First-principles data

Task: estimate the r²SCAN result for tetragonal lead tetroxide (P4_2/mbc).
Answer: average surface energy of the equilibrium crystal shape 0.37 J/m2, fraction of the Wulff shape covered by the predominant {hkl} family 54 %, flatness of the Wulff construction 1.01, Wulff shape elongation 2.48, sphericity (Wulff construction) 0.84 and nanoparticle formation energy (size 5 nm) -1.103 eV/atom

Q: What does r2SCAN+U give for monoclinic FeSbO3 (P2_1/c)?
A: The average surface energy of the equilibrium crystal shape is 0.42 J/m2, the fraction of the Wulff shape covered by the predominant {hkl} family is 60 %, the flatness of the Wulff construction is 1, the Wulff shape elongation is 1.74, the sphericity (Wulff construction) is 0.86 and the nanoparticle formation energy (size 5 nm) is -1.477 eV/atom.

Task: estimate the r²SCAN result for W9As (P4/nmm).
Answer: average surface energy of the equilibrium crystal shape 0.35 J/m2, fraction of the Wulff shape covered by the predominant {hkl} family 92 %, flatness of the Wulff construction 22.24, Wulff shape elongation 1 and sphericity (Wulff construction) 0.28

Task: estimate the r²SCAN result for Na2Ti4O9 (P-3c1) (face: (0 0 1)).
Answer: average surface energy of the equilibrium crystal shape 0.72 J/m2, fraction of the Wulff shape covered by the predominant {hkl} family 42 %, flatness of the Wulff construction 2.2, Wulff shape elongation 1, sphericity (Wulff construction) 0.83 and nanoparticle formation energy (size 5 nm) -3.001 eV/atom

Task: estimate the r2SCAN+rVV10 result for BaHf6N8 (P2/m).
Answer: average surface energy of the equilibrium crystal shape 1.21 J/m2, fraction of the Wulff shape covered by the predominant {hkl} family 53 %, flatness of the Wulff construction 2.54, Wulff shape elongation 1.01, sphericity (Wulff construction) 0.77 and nanoparticle formation energy (size 5 nm) -1.694 eV/atom

Task: estimate the r²SCAN result for orthorhombic HfTl2O3 (Pnma) (remark: with most of the surface rearranged).
Answer: average surface energy of the equilibrium crystal shape 0.27 J/m2, fraction of the Wulff shape covered by the predominant {hkl} family 75 %, flatness of the Wulff construction 1.3, Wulff shape elongation 1.94, sphericity (Wulff construction) 0.79 and nanoparticle formation energy (size 5 nm) -2.126 eV/atom

Q: What does r²SCAN give for tetragonal Bi8Ni3CoMn16 (P422)?
A: The average surface energy of the equilibrium crystal shape is 0.69 J/m2, the fraction of the Wulff shape covered by the predominant {hkl} family is 67 %, the flatness of the Wulff construction is 1, the Wulff shape elongation is 1.46, the sphericity (Wulff construction) is 0.85 and the nanoparticle formation energy (size 5 nm) is 0.034 eV/atom.

Task: estimate the r²SCAN result for trigonal ScBi2Rb3O6 (P-3m1).
Answer: average surface energy of the equilibrium crystal shape 0.38 J/m2, fraction of the Wulff shape covered by the predominant {hkl} family 28 %, flatness of the Wulff construction 2.06, Wulff shape elongation 1, sphericity (Wulff construction) 0.86 and nanoparticle formation energy (size 5 nm) -1.854 eV/atom

Task: estimate the r²SCAN result for monoclinic Hf12Si13 (P2/m).
Answer: average surface energy of the equilibrium crystal shape 1.25 J/m2, fraction of the Wulff shape covered by the predominant {hkl} family 47 %, flatness of the Wulff construction 1.8, Wulff shape elongation 1.04, sphericity (Wulff construction) 0.80 and nanoparticle formation energy (size 5 nm) -0.580 eV/atom

Task: estimate the r2SCAN+rVV10 result for Ca3La2Ni6 (R-3m).
Answer: average surface energy of the equilibrium crystal shape 0.82 J/m2, fraction of the Wulff shape covered by the predominant {hkl} family 44 %, flatness of the Wulff construction 2.44, Wulff shape elongation 1 and nanoparticle formation energy (size 5 nm) 0.018 eV/atom

Task: estimate the r²SCAN result for trigonal SnHfB (P-3m1).
Answer: average surface energy of the equilibrium crystal shape 0.90 J/m2, fraction of the Wulff shape covered by the predominant {hkl} family 60 %, flatness of the Wulff construction 2.79, Wulff shape elongation 1, sphericity (Wulff construction) 0.75 and nanoparticle formation energy (size 5 nm) -0.414 eV/atom

Task: estimate the r2SCAN+rVV10 result for tetragonal CoNdNaSi (P4/nmm).
Answer: average surface energy of the equilibrium crystal shape 0.58 J/m2, fraction of the Wulff shape covered by the predominant {hkl} family 64 %, flatness of the Wulff construction 3.76, Wulff shape elongation 1, sphericity (Wulff construction) 0.70 and nanoparticle formation energy (size 5 nm) -0.311 eV/atom

Task: estimate the r2SCAN+U result for 2H-BaMnO3 (P63/mmc).
Answer: average surface energy of the equilibrium crystal shape 0.81 J/m2, fraction of the Wulff shape covered by the predominant {hkl} family 67 %, flatness of the Wulff construction 1, Wulff shape elongation 2.13, sphericity (Wulff construction) 0.87 and nanoparticle formation energy (size 5 nm) -2.443 eV/atom

Q: What does r²SCAN give for YbAl3 (P63/mmc)?
A: The average surface energy of the equilibrium crystal shape is 1.25 J/m2, the fraction of the Wulff shape covered by the predominant {hkl} family is 45 %, the flatness of the Wulff construction is 1, the Wulff shape elongation is 1.13, the sphericity (Wulff construction) is 0.95 and the nanoparticle formation energy (size 5 nm) is -0.193 eV/atom.

Q: What does r²SCAN give for OI-hafnium dioxide?
A: The average surface energy of the equilibrium crystal shape is 1.40 J/m2, the flatness of the Wulff construction is 1.01, the Wulff shape elongation is 1.01, the sphericity (Wulff construction) is 0.87 and the nanoparticle formation energy (size 5 nm) is -3.654 eV/atom.

Task: estimate the r²SCAN result for orthorhombic barium platinate (Pnma).
Answer: average surface energy of the equilibrium crystal shape 0.74 J/m2, fraction of the Wulff shape covered by the predominant {hkl} family 55 %, flatness of the Wulff construction 1.11, Wulff shape elongation 3, sphericity (Wulff construction) 0.80 and nanoparticle formation energy (size 5 nm) -1.631 eV/atom

Task: estimate the r²SCAN result for tetragonal Sc27GeN25 (P4mm).
Answer: average surface energy of the equilibrium crystal shape 1.06 J/m2, fraction of the Wulff shape covered by the predominant {hkl} family 52 %, flatness of the Wulff construction 1.8, Wulff shape elongation 1, sphericity (Wulff construction) 0.77 and nanoparticle formation energy (size 5 nm) -1.946 eV/atom

Q: What does r²SCAN give for hexagonal Ti3Hf3BTe2 (P-62m)?
A: The average surface energy of the equilibrium crystal shape is 1.15 J/m2, the fraction of the Wulff shape covered by the predominant {hkl} family is 60 %, the flatness of the Wulff construction is 1, the Wulff shape elongation is 1.51, the sphericity (Wulff construction) is 0.92 and the nanoparticle formation energy (size 5 nm) is -0.353 eV/atom.

Task: estimate the r²SCAN result for triclinic SnCr2F8 (P-1).
Answer: average surface energy of the equilibrium crystal shape 0.36 J/m2, fraction of the Wulff shape covered by the predominant {hkl} family 60 %, flatness of the Wulff construction 2.72, Wulff shape elongation 1.07, sphericity (Wulff construction) 0.74 and nanoparticle formation energy (size 5 nm) -2.847 eV/atom

Q: What does r²SCAN give for CaCo2Si2 (I4/mmm)?
A: The average surface energy of the equilibrium crystal shape is 1.71 J/m2, the fraction of the Wulff shape covered by the predominant {hkl} family is 42 %, the flatness of the Wulff construction is 1.41, the Wulff shape elongation is 1, the sphericity (Wulff construction) is 0.93 and the nanoparticle formation energy (size 5 nm) is -0.344 eV/atom.

Task: estimate the r2SCAN+rVV10 result for orthorhombic cadmium tin diarsenide (Pbam).
Answer: average surface energy of the equilibrium crystal shape 0.52 J/m2, fraction of the Wulff shape covered by the predominant {hkl} family 35 %, flatness of the Wulff construction 1.48, Wulff shape elongation 1.05, sphericity (Wulff construction) 0.89 and nanoparticle formation energy (size 5 nm) -0.011 eV/atom

Task: estimate the r2SCAN+rVV10 result for tetragonal TiGeSe (P4/nmm).
Answer: average surface energy of the equilibrium crystal shape 0.83 J/m2, fraction of the Wulff shape covered by the predominant {hkl} family 47 %, flatness of the Wulff construction 2.11, Wulff shape elongation 1, sphericity (Wulff construction) 0.83 and nanoparticle formation energy (size 5 nm) -0.773 eV/atom

Q: What does r²SCAN give for Pd2Si (P-62m)?
A: The average surface energy of the equilibrium crystal shape is 1.52 J/m2, the fraction of the Wulff shape covered by the predominant {hkl} family is 44 %, the flatness of the Wulff construction is 1.03, the Wulff shape elongation is 1, the sphericity (Wulff construction) is 0.97 and the nanoparticle formation energy (size 5 nm) is -0.517 eV/atom.

Q: What does r²SCAN give for orthorhombic Ta19O20 (Cmmm)?
A: The average surface energy of the equilibrium crystal shape is 1.16 J/m2, the fraction of the Wulff shape covered by the predominant {hkl} family is 57 %, the flatness of the Wulff construction is 2.71, the Wulff shape elongation is 1.03, the sphericity (Wulff construction) is 0.72 and the nanoparticle formation energy (size 5 nm) is -2.069 eV/atom.